Calculated properties

1. InScSi2O7 [C2]: DFT (PBE) (remark: doubtful) harmonic mean of the directional hole effective masses 2.434 mₑ
2. CdS2Te2Zn3 [Cmm2, No. 35], +0.5% uniaxial strain along [001]: DFT (PBE) harmonic mean of the directional hole effective masses 0.207 mₑ, total energy per atom referenced to zero strain 0.070 meV/atom, uniaxial normal stress (compression negative) 0.185 GPa
3. α-CaF2, +0.5% biaxial strain in the (111) plane: DFT (r2SCAN) harmonic mean of the directional hole effective masses 1.983 mₑ, total energy per atom referenced to zero strain 0.280 meV/atom, ⟨σ∥⟩ (tension positive) 0.682 GPa
4. SSe3W2 [Cm, No. 8], +1.5% biaxial strain in the (100) plane: r2SCAN+rVV10 harmonic mean of the directional hole effective masses 0.735 mₑ, total energy per atom referenced to zero strain 6.845 meV/atom, ⟨σ∥⟩ (tension positive) 3.614 GPa
5. GaN4Sc3 [R-3m, No. 166], +2.25% uniaxial strain along [11-20]: DFT (PBEsol) (remark: doubtful: the gap is so narrow that the bands may be inverted) harmonic mean of the directional hole effective masses 0.584 mₑ
6. SSeZn2 [P3m1, No. 156], -0.8% biaxial strain in the (0001) plane: LAK harmonic mean of the directional hole effective masses 0.449 mₑ
7. TiO2 [Fd-3m]: DFT (PBE) (remark: doubtful) harmonic mean of the directional hole effective masses 1.315 mₑ; vs measured: TiO2 (anatase, I41/amd): hole mass 0.8 m_e (298 K)
8. SnGe3Se4 [Pm], +2% uniaxial strain along [100]: DFT-LDA (remark: doubtful) harmonic mean of the directional hole effective masses 0.360 mₑ
9. LiAlH4 [I41/a], +1% uniaxial strain along [001]: DFT (PBE) (remark: doubtful) harmonic mean of the directional hole effective masses 6.593 mₑ
10. GePbSSe [Pmc2_1, No. 26]: DFT (PBEsol) (remark: doubtful) harmonic mean of the directional hole effective masses 0.444 mₑ
11. Ba3WO6 [R-3]: DFT (PBEsol) (remark: doubtful) harmonic mean of the directional hole effective masses 3.901 mₑ
12. S3TeZn4 [Cm, No. 8], -1% biaxial strain in the (001) plane: DFT (r2SCAN) (remark: doubtful) harmonic mean of the directional hole effective masses 0.374 mₑ
13. AlO6Sc3 [Cm, No. 8]: DFT-LDA harmonic mean of the directional hole effective masses 2.461 mₑ
14. cubic F2Sr, +1.6% biaxial strain in the (110) plane: DFT (PBEsol) (remark: doubtful) harmonic mean of the directional hole effective masses 2.148 mₑ
15. Ba2O6TiZr [P4/mmm, No. 123]: DFT (PBEsol) (remark: doubtful) harmonic mean of the directional hole effective masses 1.162 mₑ
16. AlBGaN3 [P3m1, No. 156]: GLLB-SC harmonic mean of the directional hole effective masses 0.825 mₑ